Calculated properties

Q: What does r²SCAN-D4/SMD//B3LYP-D4 give for the aqueous oxidation of the Si-Si bond of SiH2(OH)-SiH3 (a cluster model of silicon) by H2O2 with HF (3 further explicit waters, etchant at 1 mol/L, its parts already together, multistep oxidation) (remark: this method missed its lab check)?
A: The effective activation Gibbs energy at 25 °C (maximum rise above the lowest preceding minimum, reactants included) is 53.4 kJ mol⁻¹ and the decadic logarithm of the Eyring–Polanyi rate per bond in s⁻¹ at 25 °C with the pre-formed etchant complex at 1 mol dm⁻³ is 3.4.

Q: What does PBEsol give for the band of the bend of CH bonded to two C and Ru (mixed with the C-C stretch of CH bonded to two C and Ru; the 3rd highest in wavenumber of 4 such; 2 modes per cell) at the reacting site before the step O-H* + O-Ru(C5H5)* → (O)2Ru* + CpH (earlier: RuCp2 binds at O-H and loses Cp as CpH) on amorphous SiO$_2$ surface carrying 4.1 × 10¹⁴ OH/cm² (supercell cross-section 1.5 nm²) (remark: such values missed their lab check in r2SCAN+rVV10; one small patch, and a learned potential made the glass)?
A: The intensity-weighted band centre (harmonic) is 983 cm-1.

Task: estimate the r²SCAN ΔSCF on HSE06 geometries result for a Ge atom (bonded to 2 Si at 2.39 to 2.69 Å and 2 Ge at 2.45 to 2.52 Å; 2.1 Å from the defect's centre; 6.6 Å into the Si0.5Ge0.5 from the interface) at a Ge vacancy (charge -2; 7.8 Å into the Si0.5Ge0.5 from the interface) in a stack of coherent epitaxial Si$_{0.5}$Ge$_{0.5}$ film on Si(001) (remark: atoms' shifts narrowly missed their lab check; one small model of the interface).
Answer: Ge 2p binding energy minus its average over interior sites of the Si$_{0.5}$Ge$_{0.5}$ without the defect -0.88 eV

Task: estimate the r²SCAN on r²SCAN+rVV10 geometries result for an F atom (in ClF2; bonded to Cl, and to Zn of the surface) of reacted ClF3 (split into ClF2 (on O and Zn) and F (on Zn)) on hydroxylated wurtzite ZnO(0001) with a bridging OH density of 5.6 × 10¹⁴ cm⁻² (at a coverage of 0.92/nm²) (remark: the slab has an unscreened polarization field; other products may be lower).
Answer: ground-state partial charge on F from Bader analysis -0.61 e

Q: What does TASK give for near-interface V_O, SiO$_2$ on the polar faces of Al$_{0.25}$Ga$_{0.75}$N (interface 2, Al$_{0.25}$Ga$_{0.75}$N (000$\bar{1}$) (N face)/amorphous SiO$_2$, d = 5.8 Å into the SiO$_2$, site bonded to 2 Si atoms) (remark: one site in one model; shallow levels aren't counted; a nearby site is lower; a lower state of another sort isn't counted)?
A: The lowest-energy charge state with the Fermi level at the Al$_{0.25}$Ga$_{0.75}$N valence band edge is 2 e and the stable charge state at the CBM of Al$_{0.25}$Ga$_{0.75}$N is 0.00 e.

Task: estimate the optB86b-vdW on r²SCAN geometries result for Li migration by the vacancy mechanism in Mo3Al (Pm-3n) (on Mo's site, paired with a vacancy of Mo) (remark: not checked against measurements).
Answer: vacancy–solute binding energy, positive for attraction 0.72 eV

Task: estimate the rev-vdW-DF2 result for the transition state for diffusion of C into the Si-terminated MnP-type RhSi(011) surface (axis setting b < a < c, 1.3 C atoms nm⁻², between the preferred surface site and the preferred site 0 to 2.15 Å below the surface).
Answer: perpendicular height of carbon measured from the outermost atoms of the clean surface -0.74 Å, shortest C–Si distance 1.88 Å, shortest C–Rh distance 1.99 Å and q$_{Bader}$(C) -1.80 e

Q: What does rev-vdW-DF2//r²SCAN+rVV10 give for the reaction HF(g) → HF(surface, split or whole) on rutile-type SnO$_2$(110) slab with 2.3 HF per nm² adsorbed on its originally bare surface (1.29 nm^2 surface supercell) (remark: not checked against measurements; sensitive to the slab's thickness)?
A: The mean reaction energy between zero coverage and this coverage is -1.93 eV and the mean energy change of the reaction on going from 1.6 nm⁻² to this coverage is -1.88 eV.

Q: What does r2SCAN give for Ti substituting for Sc at the coincidence interface of Al3Sc(111) with Ti-terminated TiN(111) (one solute atom per 0.87 nm², matched at 1:4 surface cells, rotated by 0°, TiN strained by -3.4% and -3.4%) (remark: this method missed its lab check; an idealized interface, with no sites tried inside the TiN; the conductor would break within itself first)?
A: The Rice-Wang change in work of separation per solute atom, solute on the Al$_3$Sc fracture surface (negative if embrittling) is 0.07 eV and the segregation-induced change in W$_{sep}$ per unit area (solute staying on the Al$_3$Sc fracture surface) is 0.01 J/m².

Q: What does LDA on r²SCAN+rVV10 geometries give for a free-standing (111) film of 6 cation layers cut from monoclinic (P21/c) Hf0.5Zr0.5O2 (Hf and Zr in alternate planes, bare, doped with 1 Si for Hf per 49 Å² cell, dopants in the middle layers) (remark: not checked against measurements)?
A: The silicon doping energy ΔE for film + SiO2 (α-cristobalite) → doped film + HfO$_2$ (monoclinic) is 2.083 eV per Si and the magnitude of the doping-induced change in the vacuum-level step is 0.38 eV.

Q: What does r2SCAN give for Ca on Zr's site next to a vacancy of O in monoclinic ZrO2 (P21/c) (in its lowest form at each charge) (remark: not checked against measurements)?
A: The lowest diagonal component of the elastic dipole tensor in its principal axes, for charge state -2 and a Fermi level at the valence band edge (positive if it swells the crystal) is 5.1 eV, the middle of the three eigenvalues of the elastic dipole P, charge state q = -2, Fermi level pinned at the VBM, P > 0 for expansion is 5.9 eV and the highest elastic dipole principal value for the defect with charge -2, Fermi level at the top of the valence band (expansion positive) is 14.1 eV.

Q: What does r2SCAN give for an O atom (bonded to 2 In and 2 Zn; 3.72 Å from the defect) at an O vacancy (charge 0; the missing O was bonded to 1 Ga and 2 Zn; nearest metals Zn at 1.6 Å, Ga at 1.6 Å, Zn at 2.1 Å, Zn at 3.3 Å and Ga at 3.3 Å) in amorphous InGaZnO_x (In/Ga/Zn molar ratio 1/1/2) (remark: such values missed their lab check; a learned potential made the glass; includes a lasting rearrangement of the glass)?
A: The ¹⁷O quadrupolar coupling constant C_Q is -3.21 MHz and the η$_Q$ is 0.62.

Task: estimate the HSE06 on r²SCAN geometries result for an O atom (bonded to 3 Ga; 3.61 Å from the defect) at interstitial H (charge +1; as a hydroxyl; nearest metals Ga at 2.5 Å, Ga at 2.5 Å, Ga at 2.7 Å, Ga at 2.9 Å and Ga at 3.1 Å) in amorphous Ga$_2$O$_3$ (remark: such values missed their lab check; a learned potential made the glass).
Answer: ¹⁷O quadrupolar coupling constant C_Q 6.59 MHz

Task: estimate the r2SCAN result for an O atom (bonded to 2 In and 1 Zn; to 3 In and 1 Zn without the defect; 2.79 Å from the defect) at an O vacancy (charge +2; the missing O was bonded to 2 In and 2 Zn; nearest metals Zn at 1.7 Å, In at 2.2 Å, In at 2.3 Å, Zn at 2.9 Å and Zn at 3.2 Å) in amorphous In-Zn oxide (In:Zn = 1:2) (remark: not checked against measurements; a learned potential made the glass; without the cell's charged background, about 0.2 eV higher per unit of positive charge; with the core hole its sign may differ).
Answer: O 1s XPS binding energy shift (initial-state approximation) referenced to the mean of all O sites in the defect-free film 0.22 eV and O 1s binding energy shift in the initial-state approximation, relative to the same atom without the defect 0.38 eV

Q: What does rev-vdW-DF2 give for an ordered monolayer of the alcohol C8H18O (R-OH → RO* + H*, R = octyl, H* on a surface anion) on bare (10$\bar{1}$0) surface of AlN (areal density 4.32 nm⁻², 2-molecule supercell) (remark: this kind of calculation missed its lab check; such changes were mostly too negative)?
A: The Φ$_{coated}$ − Φ$_{uncoated}$ (step in E$_{vac}$ at zero band bending) is -0.19 eV.

Task: estimate the DLPNO-CCSD(T)/CBS//B3LYP-D4 plus ωB97M-V/SMD solvation with no outer waters result for the aqueous equilibrium [Sb(OH)3] + H4SiO4 ⇌ [Sb(H3SiO4)(OH)2] + H2O (ligand, in any protonation state: silicate) (remark: not checked against measurements, and ωB97M-V/SMD's mean absolute error on binding constants is 9.3 log units).
Answer: decimal logarithm of the equilibrium constant K at 25 °C 0.1

Task: estimate the transition-state theory on RPBE with r²SCAN+rVV10's prefactor result for a single Mn atom adsorbed on Mo(211) (remark: the same calculation in r2SCAN+rVV10 missed its lab check on barriers).
Answer: single-path hopping rate in the most favorable direction at 25 °C 8.3e+06 s⁻¹, single-path hopping rate in the most favorable direction at 100 °C 1.1e+08 s⁻¹, single-path hopping rate in the most favorable direction at 250 °C 2e+09 s⁻¹ and single-path hopping rate in the most favorable direction at 400 °C 9.8e+09 s⁻¹

Q: What does rev-vdW-DF2 give for the Mo_Ru defect 2.1 Å beneath the Al/Ru-terminated (110) surface of RuAl (remark: this method missed its lab check on pure metals)?
A: The ΔE$_{sub}$ (Mo from Mo(s), Ru to Ru(s)) is 0.19 eV and the energy of the impurity at this site relative to the same kind of site 4.2 Å deep (negative means more stable here) is -0.91 eV.

Task: estimate the RPBE + harmonic transition-state theory on rescaled r²SCAN geometries and vibrations result for an additional O atom in a-Ru$_{80}$P$_{20}$ (averaged over the simulated samples, no tunneling contribution) (remark: not checked against measurements; a most stable site has a host atom moved to another place, and a lower one may have been missed; for H in metallic glasses such barriers are mostly above the measured ones; a learned potential made the glass; may be off by several orders of magnitude).
Answer: diffusion coefficient at 25 °C as log₁₀(D/(m²/s)) -29.0, diffusion coefficient at 100 °C as log₁₀(D/(m²/s)) -24.6 and diffusion coefficient at 400 °C as log₁₀(D/(m²/s)) -16.6

Q: What does DD-r²SCAN give for Al on the Sc site in bixbyite Sc$_2$O$_3$ (6-fold O-coordinated Sc site, mean distance 2.12 Å, total magnetic moment 1 μB for q = +1 and 0 μB for q = 0, metastable configuration for q = 0) (remark: such values missed their lab check)?
A: The ħΩ (charge +1, +1/0 configuration coordinate) is 41 meV, the relaxation energy in charge state 0, from the equilibrium geometry of charge state +1 is 1.48 eV, the Huang–Rhys S of the final charge state 0 after a vertical transition at the geometry of charge state +1 is 34, the ħΩ (charge 0, +1/0 configuration coordinate) is 40 meV and the spectral width of the emission at T = 0 K (e⁻ capture, initial q = +1) is 0.58 eV.

Q: What does r²SCAN with HSE06 band edges give for Re on the Hf site in ordered Hf$_{0.5}$Zr$_{0.5}$O$_2$ (Cmmm) (growth conditions chosen to minimise the dopant's formation energy, chemical potentials of 0 eV (Re) and -6.48 eV (Hf) referenced to the elements) (remark: the host itself is unstable; the chemical potentials are unsure; not checked against measurements)?
A: The formation energy at the VBM for charge state +3 is -5.61 eV, the formation energy at the VBM for charge state +2 is -3.95 eV, the formation energy at the VBM for charge state +1 is -1.74 eV, the formation energy at the VBM for charge state 0 is 0.73 eV, the formation energy at the VBM for charge state -1 is 5.02 eV and the formation energy at the VBM for charge state -2 is 9.76 eV.

Q: What does r2SCAN give for the Si-Mg pair (Si$_{In}$–Mg$_{In}$) in zinc-blende InP (charge 0, Cs symmetry, local vibrational mode: the 6th highest of 12 found about its light atoms) (remark: further local modes may be missing; may lie within the host's longitudinal optical band)?
A: The mode KE fraction on one P at 2.51 Å from defect Mg (higher of 2 values) is 0.05, the lower of the kinetic energy distribution (KED) fractions for the 2 phosphorus atoms 2.51 Å from the defect's magnesium is 0.05, the mode KE fraction on one P at 2.32 Å from defect Si (higher of 2 values) is 0.02 and the lower of the kinetic energy distribution (KED) fractions for the 2 phosphorus atoms 2.32 Å from the defect's silicon is 0.02.

Task: estimate the r2SCAN result for an O atom (bonded to 4 In; 2.53 Å from the defect) at interstitial H (charge -1; as H on metal; nearest metals In at 1.8 Å, Zn at 2.0 Å, In at 2.6 Å, Ga at 3.0 Å and Ga at 3.2 Å) in amorphous InGaZnO_x (In/Ga/Zn molar ratio 4/1/1) (remark: such values missed their lab check; a learned potential made the glass; usually not the lowest form at this charge).
Answer: ¹⁷O quadrupolar coupling constant C_Q 1.86 MHz and η$_Q$ 0.63

Task: estimate the PBE0-D3(BJ)/SMD//B3LYP-D4 result for splitting of Si(CH$_3$)(OH)$_2$–OSiH$_3$ (a cluster mimicking low-k organosilica) at the Si–O bond by OH⁻ under aqueous conditions (etchant at 1 mol/L, no additional explicit waters, associative path) (remark: this method missed its lab check; with so few waters the barrier may be far off).
Answer: effective activation Gibbs energy at 25 °C (maximum rise above the lowest preceding minimum, reactants included) 62.3 kJ mol⁻¹ and log10 of the Eyring rate constant per bond (s⁻¹) at 25 °C and 1 M etchant 1.9